hybrid DFT (HSE06) gives interstitial H near the interface of monoclinic HfO2(001) on amorphous SiO2 (1.5 Å into the amorphous SiO2 from interface 1, bonded to 1 O at charge +1, bonded to 1 Si at charge -1) (remark: one site in one model; a metastable level; the H stays a proton, with its electrons on the stack's own atoms; this method missed its lab check; includes rebonding) an optical charge-transition level (0 → +1) above EV of m-HfO2 of 4.02 eV, an ionic relaxation energy in charge state +1 after a vertical transition from charge state 0 of 1.25 eV and a configuration-coordinate difference ΔQ between the +1 and 0 charge states of 8.9 amu^½ Å.